First-principles data

Calculations on an ordered monolayer of the carboxylic acid C13H23F3O2 (R-COOH → RCOO* + ½ H2, R = 12,12,12-trifluorododecyl) on bare Cu(111) (4.55 molecules per nm², 1 per cell) with rev-vdW-DF2 (remark: this kind of calculation missed its lab check; such tilts were far too large) yield a tail tilt angle θ from the surface normal of 38 °.

With rev-vdW-DF2, we obtain for an ordered monolayer of the thiol C8H18S (R-SH → RS* + ½ H2, R = octyl) on bare (0001)-oriented cobalt surface (packing density 3.81 molecules/nm², 1 per supercell) (remark: this kind of calculation missed its lab check; such tilts were far too large) a tail tilt angle θ from the surface normal of 48 °.

Calculations on an ordered monolayer of the thiol C11H22S (R-SH → RS* + ½ H2, R = undec-10-enyl) on bare (110)-oriented tungsten surface (packing density 4.72 molecules/nm², 1 per supercell) with rev-vdW-DF2 (remark: this kind of calculation missed its lab check; such tilts were far too large) yield a tail tilt angle θ from the surface normal of 34 °.